DFT results

an SnS-type monolayer of SiGeTe2 (Si and Te above, Ge and Te below), relaxed from a polar start / r2SCAN+rVV10 (remark: not checked against measurements; the polarization's branch is taken from another method; another form is lower than the polar one) / in-plane 2D polarization 427 pC/m / effective charge of a metal atom over its polar displacement 6.8 e